Calculated properties

r2SCAN meta-GGA gives kesterite-type ZnCu2SiS4 (using the Cu2ZnGeS4 cell parameters) a directionally averaged hole effective mass (harmonic mean) of 1.120 m_0, a Voigt–Reuss–Hill shear modulus of 38.33 GPa, an E_Hill of 98.04 GPa, a c11 of 106.0 GPa and a c12 of 55.16 GPa.
r2SCAN meta-GGA gives Ti5Ni3Pd3Al [Imm2] (at 3 GPa) a maximum distance from Al to its first-shell neighbors of 2.566 angstrom and a dilatation ΔV/V of -1.779 %.
HSE06+D3 predicts that trigonal Pt2HfS2Se4 [No. 156] (under 1 GPa) has a calculated lowest direct band-gap energy E_dir of 1.461 eV.
DFT (PBEsol) gives tetragonal Cr2ZrGe2 [No. 139] (under 7.5 GPa) a total magnetic moment per atom of 0.00 μB per atom.
DFT (PBEsol) predicts that Cu3AsS3Se [Cm] has a near-Fermi-level density of states (DOS, window half-width ≈ 0.4 eV) of 0.324 states/eV per atom.
PET-OMat-S (machine-learned potential) predicts that rhombohedral IrTiO3 [No. 166] has a frequency of the lowest Γ-point optical mode (negative values denote imaginary frequencies) of -538.4 1/cm.
rVV10 gives triclinic C3H7NO2 [No. 2] (under 1 GPa) (remark: doubtful: it relaxed to a cell whose proportions differ from the given one's by over 8%) an electron effective mass of 2.40 m_0.
r2SCAN meta-GGA gives tetragonal In2CuV [No. 123] a bulk modulus K of 116 GPa.